ωB97X-D3(BJ) gives gaseous NiCl (name: nickel monochloride) a R_Ni–Cl of 2.098 Å.